DFT results

crystal & case & theory & remark & O 1s BE shift vs. mean O BE of the defect-free film [eV] \\
\hline
low-density amorphous InGaZnO4 (5.53 g/cm³) & O atom (of a hydroxyl; neighbours Ga at 1.87 Å (which has 4 O), In at 2.22 Å (6 O); H at 0.980 Å; 0.98 Å from the defect) at interstitial H (charge +1; as a hydroxyl; nearest metals Ga at 2.4 Å, In at 2.7 Å, Ga at 2.8 Å, Zn at 2.9 Å and Ga at 2.9 Å) & HSE06 ΔSCF on r²SCAN geometries & a learned potential made the glass; without the cell's charged background, about 0.2 eV higher per unit of positive charge & 1.78 \\